Task: estimate the HSE06@PBE result for a (11-20) slab of Mg3SSe2 [P3m1, #156] (4.2 Å film).
Answer: theoretical Eg^dir 4.151 eV